First-principles data

Formula; Space group; Method; Specific heat cv at 298 K [J g⁻¹ K⁻¹]
TlFeBr3; Pnma; r²SCAN+U+rVV10; 0.244
BaNbF7; P21/m; r²SCAN; 0.514
CoNi3F8; C222; r²SCAN+U; 0.651
murdochite-type MnNi6O8; -; r²SCAN+U; 0.542
Rb2LuScS4; P-3m1; r²SCAN+rVV10; 0.359
Ba4Te3Se; Pmmm; r²SCAN+rVV10; 0.194
SrGeTeO6; P312; r²SCAN; 0.423
Ga3AgAs2Se2; P-4m2; r²SCAN; 0.301
Pt2PdCoO6; Cmmm; r²SCAN+U; 0.277
CaV2O5; Pmmn; r²SCAN+U; 0.660
rock-salt LiCl; -; r²SCAN; 1.09
Er2O2S; P-3m1; r²SCAN; 0.263
YScGe2O7; C2; r²SCAN; 0.515
Rb2AgCl3; Pnma; r²SCAN+rVV10; 0.378
ν-DyBO3; -; r²SCAN; 0.367
Ba3As2O; Pbam; r²SCAN+rVV10; 0.248
ZnS; P3m1; r²SCAN; 0.461
olivine FePO4; Pnma; r²SCAN+U; 0.646
Tb4N2Se3; C2/m; r²SCAN; 0.223
NiSm2BaO5; Immm; r²SCAN+U; 0.329
delafossite AgScO2; R-3m; r²SCAN; 0.433
RbBi2Br7; P-1; r²SCAN+rVV10; 0.230
Mg2Na3P5O16; P2/c; r²SCAN; 0.806
Ba3Si6O9N4; P3; r²SCAN; 0.456